Calculated properties

CuGa2Ge2P5 in C2; r2SCAN; ΔHf: -0.29 eV atom⁻¹
Tm6UO12 in R-3; r2SCAN; ΔHf: -3.93 eV atom⁻¹